Simulation summary

Compound  Space group  Case  Method  Result
MgZnGeSiAs4  I-4  +1.2% uniaxial strain along [110]  HSE06  calculated E$_{gap}$ 1.7 eV
Zn2SnSe4  I-42m  -  MS1  reciprocal of the direction-averaged inverse hole effective mass 0.416 mₑ
YScAu$_{2}$Cd$_{2}$  P4/mmm  -1.5% biaxial strain parallel to (110)  r²SCAN  mean atomic volume 21 Å^3/atom
Hf$_{3}$NbCN$_{3}$  Amm2  -1% biaxial strain parallel to (001)  vdW-DF-cx  DOS within ~0.2 eV of E$_{F}$ 0.290 states/eV per atom
FeW3  Fm-3m  -  AM05  net spin moment 0.5 μB/atom
iridium diselenide (IrSe$_{2}$)  P4$_{2}$/mnm  -  MACE-MPA-0 (machine-learned potential)  formation energy -0.1 eV/atom
ZrPd$_{5}$Ga  P4/mmm  uniaxial [001] strain of +2%, laterally clamped  PET-OMat-S (machine-learned potential)  E(ε) − E(0) 4.016 meV per atom; uniaxial tensile stress (negative in compression) 3.776 GPa
Ti$_{8}$NiCd$_{3}$  P4/mmm  -  HSE06  calculated E$_{gap}$ 0.0 eV
Mn$_{2}$CoPd  P4/mmm  -  PBEsol  minimum optical phonon frequency ω$_{min}$ at the Γ point (imaginary modes negative) 137.5 cm^-1
hafnium germanate (HfGeO$_{4}$)  I$\bar{4}$m2  -  SevenNet-l3i5+D3(BJ) (machine-learned potential)  formation energy -2.5 eV/atom
Cs$_{2}$NaMnH$_{6}$  P$\bar{3}$m1  +3% biaxial strain parallel to (0001)  v2-sregTM  maximum site-projected spin moment 1.997 μ_B
Ga$_{2}$Al$_{4}$P$_{3}$As$_{3}$  P3m1  -  r²SCAN  CBM effective mass 0.30 mₑ